DFT results

* wurtzite zinc(II) oxide (P63mc), point defect As_O, charge 0, spin 1/2, about Cs symmetry, nucleus: Zn with 3 O at 1.96 to 1.98 Å and 1 As at 2.35 Å, 2.35 Å from the atom with the most spin: DD-PBE0 on HSE06 geometries quadrupole coupling eQVzz/h of ⁶⁷Zn 16.6 MHz, net spin on the atom (in its Voronoi cell) 0.047 electrons
* indium gallium zinc oxide (InGaZnO4) (P2/m), Zn_Ga–H_i pair, Ga and Zn ordered in rows, charge +1, spin 1/2, about C1 symmetry, nucleus: Zn with 4 O at 1.93 to 1.99 Å, 2.48 Å from the atom with the most spin: r²SCAN on HSE06 geometries quadrupole coupling eQVzz/h of ⁶⁷Zn -6.76 MHz, net spin on the atom (in its Voronoi cell) 0.030 electrons
* 4H-carborundum, point defect Zn_Si, 4H polytype, charge +1, spin 3/2, on the hexagonal site of Si, about C3v symmetry, nucleus: Zn with 4 C at 2.06 to 2.08 Å, part of the defect, 2.06 Å from the atom with the most spin: PBEsol on HSE06 geometries quadrupole coupling eQVzz/h of ⁶⁷Zn -0.43 MHz, net spin on the atom (in its Voronoi cell) 0.195 electrons